Computed values

formula; theory; remark; adsorption Gibbs free energy ΔG_ads(T, p) at T = 200 °C and p = 10 Pa, harmonic approximation [eV]; adsorption Gibbs free energy ΔG_ads(T, p) at T = 300 °C and p = 10 Pa, harmonic approximation [eV]; adsorption Gibbs free energy ΔG_ads(T, p) at T = 400 °C and p = 10 Pa, harmonic approximation [eV]
SiF(CH3)3 adsorbed on the W(110) surface; r²SCAN+rVV10//rev-vdW-DF2; the same calculation in rev-vdW-DF2 missed its lab check on binding energies; 0.48; 0.72; 0.95
cyclo[C(C(CH3)2)CHCHC(CH2)CHCH] adsorbed on Ru(0001); r²SCAN+rVV10//rev-vdW-DF2; the same calculation in rev-vdW-DF2 missed its lab check on binding energies; -3.60; -3.27; -2.94
MoBr3 adsorbed on the Si-terminated (112) surface of tetragonal MoSi2; rev-vdW-DF2; this method missed its lab check on binding energies; -3.67; -3.38; -3.09
SiF2 adsorbed on the Co/Si-terminated CoSi(100) surface; RPBE//rev-vdW-DF2; the same calculation in rev-vdW-DF2 missed its lab check on binding energies; -0.47; -0.23; 0.01
(CH3)3CNH2 adsorbed on the Co(0001) surface; optB88-vdW//rev-vdW-DF2; the same calculation in rev-vdW-DF2 missed its lab check on binding energies; 0.10; 0.36; 0.62
MoCl4 adsorbed on the Mo(111) surface; rev-vdW-DF2; "this method missed its lab check on binding energies; some starts fell apart, so it may be short-lived"; -4.23; -3.95; -3.67
CH3C(CH2)OH adsorbed on Rh(211); RPBE//rev-vdW-DF2; the same calculation in rev-vdW-DF2 missed its lab check on binding energies; 0.62; 0.89; 1.15
SiH3I adsorbed on Si-terminated ZrSi2(021) (axes c < a < b); optB88-vdW//rev-vdW-DF2; the same calculation in rev-vdW-DF2 missed its lab check on binding energies; 0.63; 0.88; 1.12